DFT results

Task: estimate the HSE06@PBE result for Ge3N4 (space group P31c) (-1.6% biaxial strain in the (0001) plane).
Answer: theoretical E_g^dir 4.076 eV

Q: What does r²SCAN0 give for LaSO (space group Cmce) (+1.5% uniaxial strain along [100], other dimensions held)?
A: The theoretical E_g^dir is 4.036 eV.

Q: What does HSE06@PBE give for InGaAl2N4 (space group Pm, #6)?
A: The theoretical E_g^dir is 2.854 eV.

Task: estimate the r²SCAN+D3(BJ) result for AgNO2 (space group Imm2, #44) (under uniaxial strain of +2.4% in the [100] direction, other dimensions fixed).
Answer: theoretical E_g^dir 1.973 eV

Task: estimate the GLLB-SC result for In2GaP3 (space group P3m1, #156) (under uniaxial strain of +1.5% in the [0001] direction, other dimensions fixed).
Answer: theoretical E_g^dir 1.215 eV

Q: What does DFT-PBE give for TiSiO4 (space group Cmmm, #65)?
A: The theoretical E_g^dir is 1.068 eV.

Q: What does PBE+D3(BJ) give for SnSSe (space group P21/m) (-0.8% biaxial strain in the (100) plane)?
A: The theoretical E_g^dir is 0.818 eV.

Task: estimate the PBE+D3(BJ) result for NaH2AlCO5 (space group Imma).
Answer: theoretical E_g^dir 5.124 eV

Q: What does DFT (LDA) give for LiTl2Bi3Se6 (space group C2/m, #12)?
A: The theoretical E_g^dir is 0.673 eV.

Q: What does PBE+D3(BJ) give for In8Te2Se3S3 (space group P3m1, #156)?
A: The theoretical E_g^dir is 0.187 eV.

Task: estimate the HSE06@PBE result for SnGe2Si3N8 (space group Pm, #6) (+2% axial strain in the [010] direction).
Answer: theoretical E_g^dir 3.756 eV

Q: What does HSE06@PBE give for zincblende ZnS (at 6 GPa)?
A: The theoretical E_g^dir is 3.521 eV.
When ZnS (cubic, F-43m) at ambient pressure is measured, the band gap is 3.67 eV (298 K).

Task: estimate the GW (G0W0@PBE) result for YInAlN3 (space group P3m1, #156) (-3% equibiaxial strain in (0001)).
Answer: theoretical E_g^dir 2.318 eV

Task: estimate the DFT (r2SCAN) result for WMoSeTe3 (space group P3m1, #156).
Answer: theoretical E_g^dir 0.729 eV

Q: What does PBEsol+D3(BJ) give for zincblende GaSb (space group F-43m, #216)?
A: The theoretical E_g^dir is 0.257 eV.
In experiments on GaSb (F-43m), the band gap is 0.75 eV (zincblende, 300 K, direct).

Q: What does PBE0+D3(BJ)-ATM give for HfSe2O6 (space group P2_1/c, #14)?
A: The theoretical E_g^dir is 6.482 eV.